{"compound": "LaTeSe2O", "space_group": "P4/nmm", "method": "mBEEF", "mean density of states in a window of roughly ±0.2 eV centred on EF [states/eV per atom]": 0.150}
{"compound": "AcAuTeO6", "space_group": "P312", "method": "rSCAN", "remark": "doubtful: a missing or small moment may come from starting with too little spin, or none", "mean density of states in a window of roughly ±0.2 eV centred on EF [states/eV per atom]": 0.867}